First-principles data

Q: What does r²SCAN give for the perfect screw dislocation in BP (space group F-43m) (Burgers vector 1/2⟨110⟩, line along ⟨110⟩, core structure: shuffle set, in the middle of a six-membered ring, dipole array with cores 16 Å apart) (remark: not checked against measurements)?
A: The minimum B-P bond length in the core is 1.86 angstrom and the largest B–P bond distance in the core region is 2.22 angstrom.